[LAK on r2SCAN geometries] amorphous In-Ga-Zn oxide (In:Ga:Zn = 2:3:1), O atom (bonded to 2 Ga and 1 Zn; 3.59 Å from the defect) at interstitial H (charge -1; as a hydroxyl; nearest metals In at 2.3 Å, Ga at 2.5 Å, Ga at 2.6 Å, Ga at 2.7 Å and Zn at 3.0 Å) (remark: such values missed their lab check; a learned potential made the glass; metals trap two of the electrons, and in HSE06 such forms are almost never as stable as charge +1; includes a lasting rearrangement of the glass): quadrupole coupling C_Q of ¹⁷O = 6.47 MHz
[r²SCAN] amorphous In-Ga oxide (In:Ga = 1:2), O atom (bonded to 1 In and 2 Ga; 2.90 Å from the defect) at interstitial H (charge +1; as a hydroxyl; nearest metals Ga at 2.3 Å, Ga at 2.4 Å, In at 2.5 Å, Ga at 3.0 Å and In at 3.0 Å) (remark: such values missed their lab check; a learned potential made the glass; the sign means little, as η is near 1): quadrupole coupling C_Q of ¹⁷O = -2.33 MHz, field-gradient asymmetry η = 0.98
[HSE06 on r2SCAN geometries] amorphous ternary oxide containing gallium and zinc in a mole ratio of 1 to 2, O atom (bonded to 3 Zn; 3.74 Å from the defect) at interstitial H (charge -1; as a hydroxyl; nearest metals Ga at 2.4 Å, Zn at 2.4 Å, Zn at 2.5 Å, Zn at 2.6 Å and Zn at 2.7 Å) (remark: such values missed their lab check; a learned potential made the glass; metals trap two of the electrons, and in HSE06 such forms are almost never as stable as charge +1): quadrupole coupling C_Q of ¹⁷O = 4.84 MHz
[HSE06 on r2SCAN geometries] amorphous In-Ga-Zn oxide (In:Ga:Zn = 3:2:1), O atom (bonded to 3 Ga; 3.88 Å from the defect) at an O vacancy holding two H (charge 0; as two H on metals; the missing O was bonded to 1 In, 1 Ga and 1 Zn; nearest metals Ga at 1.8 Å, Zn at 1.9 Å, In at 2.2 Å, Ga at 3.2 Å and Ga at 3.5 Å) (remark: such values missed their lab check; a learned potential made the glass): quadrupole coupling C_Q of ¹⁷O = 6.27 MHz
[HSE06 on r2SCAN geometries] amorphous phase of In-Ga-Zn-O with 1:4:1 cation stoichiometry, O atom (bonded to 3 Ga at 1.86 to 1.88 Å), quenched sample no. 6, free of defects (remark: such values missed their lab check; a learned potential made the glass): quadrupole coupling C_Q of ¹⁷O = 6.68 MHz
[HSE06 on r2SCAN geometries] amorphous Ga-Zn oxide (Ga:Zn = 2:1), O atom (bonded to 2 Ga and 1 Zn; 2.62 Å from the defect) at an O vacancy holding one H (charge +1; as H on metal; the missing O was bonded to 2 Ga and 1 Zn; nearest metals Ga at 2.1 Å, Zn at 2.4 Å, Ga at 2.5 Å, Ga at 2.6 Å and Zn at 3.2 Å) (remark: such values missed their lab check; a learned potential made the glass): quadrupole coupling C_Q of ¹⁷O = 5.43 MHz
[HSE06 on r2SCAN geometries] amorphous ternary oxide containing gallium and zinc in a mole ratio of 5 to 1, O atom (bonded to 2 Ga; 3.34 Å from the defect) at interstitial H (charge +1; as a hydroxyl; nearest metals Ga at 2.3 Å, Zn at 2.4 Å, Zn at 2.8 Å, Ga at 3.0 Å and Ga at 3.3 Å) (remark: such values missed their lab check; a learned potential made the glass): quadrupole coupling C_Q of ¹⁷O = 5.37 MHz
[HSE06 on r2SCAN geometries] amorphous ternary oxide containing indium and gallium in a mole ratio of 1 to 5, O atom (bonded to 1 In and 2 Ga; 3.91 Å from the defect) at an O vacancy (charge +2; the missing O was bonded to 3 Ga; nearest metals Ga at 1.4 Å, Ga at 2.2 Å, Ga at 2.4 Å, Ga at 3.4 Å and Ga at 3.5 Å) (remark: such values missed their lab check; a learned potential made the glass; the structure isn't a minimum in HSE06; includes a lasting rearrangement of the glass): quadrupole coupling C_Q of ¹⁷O = 5.37 MHz
[HSE06 on r2SCAN geometries] amorphous ternary oxide containing indium and zinc in a mole ratio of 2 to 1, O atom (bonded to 1 In and 2 Zn; 2.63 Å from the defect) at interstitial H (charge -1; as a hydroxyl; nearest metals Zn at 2.3 Å, Zn at 2.4 Å, Zn at 2.7 Å, In at 2.7 Å and In at 3.0 Å) (remark: such values missed their lab check; a learned potential made the glass; it may ionize in a larger cell; metals trap two of the electrons, and in HSE06 such forms are almost never as stable as charge +1; the sign means little, as η is near 1): quadrupole coupling C_Q of ¹⁷O = -5.69 MHz
[LAK on r2SCAN geometries] amorphous ternary oxide containing gallium and zinc in a mole ratio of 1 to 1, O atom (bonded to 1 Ga and 2 Zn; 3.41 Å from the defect) at an O vacancy holding two H (charge +2; as one H on metal and a hydroxyl; the missing O was bonded to 2 Ga and 1 Zn; nearest metals Ga at 1.8 Å, Zn at 2.2 Å, Ga at 2.9 Å, Zn at 3.1 Å and Ga at 3.2 Å) (remark: such values missed their lab check; a learned potential made the glass): quadrupole coupling C_Q of ¹⁷O = 5.16 MHz
[r²SCAN] amorphous ternary oxide containing indium and gallium in a mole ratio of 1 to 1, O atom (bonded to 1 In and 3 Ga; to 1 In and 2 Ga without the defect; 3.71 Å from the defect) at an O vacancy holding one H (charge -1; as H on metal; the missing O was bonded to 3 In and 1 Ga; nearest metals Ga at 1.9 Å, In at 2.4 Å, In at 2.6 Å, In at 2.7 Å and In at 3.1 Å) (remark: such values missed their lab check; a learned potential made the glass; it may ionize in a larger cell; metals trap two of the electrons, and in HSE06 such forms are almost never as stable as charge +1; includes a lasting rearrangement of the glass): quadrupole coupling C_Q of ¹⁷O = 5.18 MHz, field-gradient asymmetry η = 0.14
[HSE06 on r2SCAN geometries] amorphous phase of In-Ga-Zn-O with 5:1:6 cation stoichiometry, O atom (bonded to 2 In, 1 Ga and 1 Zn; 3.08 Å from the defect) at an O vacancy holding one H (charge +1; as H on metal; the missing O was bonded to 2 In and 1 Ga; nearest metals Ga at 1.8 Å, In at 2.5 Å, In at 2.5 Å, Zn at 3.2 Å and In at 3.6 Å) (remark: such values missed their lab check; a learned potential made the glass): quadrupole coupling C_Q of ¹⁷O = 3.61 MHz
[HSE06 on r2SCAN geometries] a-Ga2O3, O atom (neighbours Ga at 1.91 Å (which has 5 O), Ga at 1.96 Å (5 O), Ga at 1.99 Å (5 O); 2.78 Å from the defect) at interstitial H (charge -1; as H on metal; nearest metals Ga at 1.5 Å, Ga at 2.5 Å, Ga at 2.8 Å, Ga at 3.0 Å and Ga at 3.2 Å) (remark: such values missed their lab check; a learned potential made the glass; usually not the lowest form at this charge; includes a lasting rearrangement of the glass): quadrupole coupling C_Q of ¹⁷O = 4.13 MHz, field-gradient asymmetry η = 0.61
[HSE06 on r2SCAN geometries] amorphous ternary oxide containing indium and zinc in a mole ratio of 1 to 3, O atom (bonded to 2 In and 2 Zn; 3.13 Å from the defect) (the lower in coupling of 2 such) at an O vacancy holding one H (charge +1; as H on metal; the missing O was bonded to 1 In and 3 Zn; nearest metals Zn at 1.8 Å, Zn at 2.0 Å, In at 2.4 Å, Zn at 2.5 Å and Zn at 3.0 Å) (remark: such values missed their lab check; a learned potential made the glass): quadrupole coupling C_Q of ¹⁷O = -3.94 MHz